Simulation summary

*AlHCl → *AlCl + *H over W(110); harmonic transition-state theory on optB88-vdW//rev-vdW-DF2 (remark: the same calculation in rev-vdW-DF2 missed its lab check on barriers; no saddle, as the path falls straight to the products); log10 of the forward rate constant in s⁻¹ (200 °C) 12.0; log10 of the forward rate constant in s⁻¹ (300 °C) 12.1; log10 of the forward rate constant in s⁻¹ (400 °C) 12.2; log10 of the backward rate constant in s⁻¹ (300 °C, per site at unit coverages) 10.9
*BHF → *BH + *F over Ir(111); optB88-vdW//rev-vdW-DF2 (remark: not checked against measurements); reaction energy (each species adsorbed separately) 0.57 eV
methylated a-SiO2 slab modeling SiOCH, bearing 2.8 Si-CH3 groups and 1.4 OH groups per nm², reaction O-H* + SiH3Cl → O-SiH2Cl* + H2, supercell area 1.45 nm², p_gas = 10 Pa; transition-state theory on r2SCAN+rVV10 (remark: this method missed its lab check on sticking probabilities; one patch of a glass that a learned potential made; the slab may have a lower form; with estimated vibrations); log10 of the prefactor of the reaction from the adsorbed state in s⁻¹ (250 °C) 11.5; log10 of the rate constant of the reaction from the adsorbed state in s⁻¹ (250 °C) -1.8
gas-phase oxidative addition IrCp(CO) + NH3 → IrH(NH2)Cp(CO); transition-state theory with Eckart tunneling on ωB97M-V//ωB97X-D3(BJ) (remark: this method missed its lab check on rates; needs a change of spin, so may be far slower; overstated, as the saddle lies below the reactants; may be far slower at low pressure; strong spin-orbit coupling is left out); log10 of the reaction probability per collision (100 °C, singlet path, high-pressure limit) -0.1; log10 of the reaction probability per collision (200 °C, singlet path, high-pressure limit) -0.6; log10 of the reaction probability per collision (300 °C, singlet path, high-pressure limit) -1.3; log10 of the reaction probability per collision (400 °C, singlet path, high-pressure limit) -1.8
a-Al2O3 with a surface OH coverage of 7.2 per nm², reaction O-H* + Mo(NtBu)2(NMe2)2 → O-Mo(NtBu)2(NMe2)* + HNMe2 (Mo(NtBu)2(NMe2)2 = bis(tert-butylimido)bis(dimethylamido)molybdenum), 2.22 nm² surface unit cell; r2SCAN+rVV10 (remark: not checked against measurements; one patch of a glass that a learned potential made; the path is probably at a poor site; the slab has a lower form); reaction energy (from the separated reactants to the adsorbed products) -1.37 eV; reaction energy (from the separated reactants to the separated products) -0.19 eV; desorption energy of the gaseous product 1.18 eV
a parallel bilayer of WSe2 sliding from AbA BcB to AbA CaC stacking, at +2% biaxial strain, sites lettered from the bottom, anions in capitals; LDA (remark: not checked against measurements); lattice constant (fixed at the lone layer's with this strain) 3.317 Å; change in the electrostatic potential step (vacuum above minus below) 154.1 mV; switchable 2D polarization (half the magnitude of the change in the vertical dipole per area) 0.682 pC/m; sliding barrier 20.49 meV per unit cell; sliding barrier per area 2.150 meV/Å²; peak interlayer shear stress 576 MPa
amorphous InGaZnO4 (cooled at 270 K/ps), O atom (bonded to 2 Ga and 1 Zn at 1.84 to 1.91 Å), defect-free, quenched sample 3; HSE06 on r2SCAN geometries (remark: such values missed their lab check; a learned potential made the glass); quadrupole coupling C_Q of ¹⁷O 4.85 MHz
tricarbonyl(2,3-dimethylbutadiene)ruthenium adsorbed on bare RuO2(110), undissociated, 0.85 molecules/nm²; r2SCAN+rVV10 (remark: the slab's magnetism is unchecked; the slab's magnetism is probably much exaggerated); net Bader charge on the adsorbate 1.27 e; work function change on adsorption -1.57 eV; magnitude of the adsorbate's Hirshfeld spin moment 0.05 μB